With r2SCAN, we obtain for monoclinic BiAl(PO4)2 (No. 12) a theoretical direct band gap deformation potential ∂Eg,dir/∂ln V of -6.60 eV and a hydrostatic bulk modulus of 101 GPa.
With r2SCAN+U, we obtain for rhombohedral BiFeF6 (No. 148) a 6s orbital population per Bi atom (occupied states) of 1.9, a centroid of the occupied Bi 6s PDOS (E_VBM = 0) of -7.13 eV, a 6p orbital population per Bi atom (occupied states) of 0.9, a centroid of the occupied Bi 6p PDOS (E_VBM = 0) of -4.20 eV, a 3d orbital population per Fe atom (occupied states) of 5.5 and a centroid of the occupied Fe 3d PDOS (E_VBM = 0) of -5.76 eV.
Calculations on monoclinic CsHgCdF6 (No. 12) with r2SCAN shifted to the HSE06 gap yield an index of refraction at 589 nm along a principal axis tilted 6° from a of 2.07, a n (E ∥ b, λ = 589 nm) of 1.61 and a refractive index at 589 nm nearly normal to the ab plane of 1.96.
Calculations on rhombohedral MgMn2(BO3)2 (No. 146) with r2SCAN+U yield a 3d orbital population per Mn atom (occupied states) of 5.2, a centroid of the occupied Mn 3d PDOS (E_VBM = 0) of -2.41 eV, a 2p orbital population per B atom (occupied states) of 1.0, a centroid of the occupied B 2p PDOS (E_VBM = 0) of -5.92 eV, a 2p orbital population per O atom (occupied states) of 5.1 and a centroid of the occupied O 2p PDOS (E_VBM = 0) of -4.26 eV.
With r2SCAN+rVV10 shifted to the HSE06 gap, we obtain for Cs2Hg3Se4 (Ibam) a theoretical offset of the absorption onset above the band gap of 0.18 eV, a direct absorption edge (α = 10 μm⁻¹) of 3.18 eV, an absorption coefficient at 589 nm from direct transitions of 0.00 per μm and a theoretical maximum power conversion efficiency of a 0.5 μm thick solar cell from direct absorption of 13.7 %.
Calculations on orthorhombic Hf4AgIn (No. 65) with r2SCAN yield a Re(ε) at 633 nm of 0.02 and an optical dielectric constant (imaginary part, 633 nm) of 24.
With HSE06, we obtain for orthorhombic K2FeVS4 (No. 70) a theoretical smallest valence-to-conduction band separation at the same k-point of 2.12 eV.
Calculations on tetragonal Y2Rh5As2 (No. 123) with r2SCAN yield an electronic DOS at the Fermi energy of 0.46 per eV per atom.
With r2SCAN, we obtain for orthorhombic Sr3Ag2In9 (No. 71) a G of 27.2 GPa, an E of 68.3 GPa, a Poisson's ratio (μ) of 0.25, a D_calc of 6.78 g/cm³, a hydrostatic bulk modulus of 46.1 GPa and an elastic anisotropy index Aᵁ of 0.39.
With r2SCAN, we obtain for tetragonal Sc2Mg2Ti (No. 139) an asymmetry parameter η of the Ti EFG tensor of 0.02, a Ti NQCC (absolute value) of 7.70 MHz and a highest Ti NQR frequency of 1.65 MHz.
With r2SCAN+rVV10, we obtain for rhombohedral K3Tl3MgBr8 (No. 166) a hull distance of 41 meV per atom, a cohesive energy (E_coh) of 3.05 eV atom⁻¹, a D_calc of 4.22 g/cm³ and a formation energy per atom including spin-orbit coupling of -1.445 eV atom⁻¹.
Calculations on rhombohedral CsLaS2 (No. 166) with r2SCAN+rVV10 yield a density of states effective mass for electrons of 1.4 m_e, an effective density of states at the conduction band edge at 300 K of 4e+19 cm^-3, a gap to the next-higher conduction band of 1.34 eV, a valence-band hole effective mass of 1.6 m_e, a hole density-of-states effective mass of 5.6 m_e and a valence band effective density of states Nv at 300 K of 3.3e+20 cm^-3.
Calculations on monoclinic MgCr3O(PO4)3 (No. 11) with r2SCAN+U yield an effective electron mass in the a direction of 1.4 m_e and an electron effective mass me* along the b direction of 13 m_e.
Calculations on tetragonal LaRu2SnP (No. 129) with r2SCAN yield a Re(ε) at 633 nm of -1.1 and an optical dielectric constant (imaginary part, 633 nm) of 21.
Calculations on hexagonal Sc3RuRh2Ga3 (No. 189) with r2SCAN yield a mean Bader basin volume V_Bader of Sc of 10.6 Å3, a mean Bader basin volume V_Bader of Ru of 20.5 Å3, a mean Bader basin volume V_Bader of Rh of 23.1 Å3 and a mean Bader basin volume V_Bader of Ga of 16.6 Å3.
Calculations on orthorhombic Pt4Cu5Ag (No. 47) with r2SCAN yield a mean Bader basin volume V_Bader of Pt of 17.1 Å3, a mean Bader basin volume V_Bader of Cu of 10.5 Å3 and a mean Bader basin volume V_Bader of Ag of 15.8 Å3.